DFT results

Sr2CaIr in Pnma, (010) surface, 14.5 Å film; r2SCAN+SOC (remark: doubtful: the k-mesh, or the interpolation on it, may be too coarse); work function: 2.50 eV
CaPdAlSi2 in I-4m2, (100) surface, 6.1 Å film; DFT-LDA; work function: 4.36 eV
Pt2NiZn in I4/mmm, (100) surface, 3.9 Å thin film; HSE06 hybrid DFT (remark: doubtful); work function: 4.95 eV
CaMgIn in P4/nmm, (001) surface, 16.4 Å film; rVV10; work function: 3.16 eV
Sb5Se8 in F-43m, (001) surface, 11.7 Å thin film; r2SCAN meta-GGA; work function: 4.80 eV
Sr2Pd2Ag in P4/mbm, (100) surface, 14.8 Å film; DFT (PBEsol); work function: 2.49 eV
ordered Ga0.5Al0.5As in P-3m1, (11-20) surface, 11.2 Å thin film; DFT (PBEsol); work function: 5.41 eV
Ni6Zn2N, slab cut parallel to the (111) plane, thickness: approx. 12 Å, indexing: ordered cell; DFT (PBEsol); work function: 5.33 eV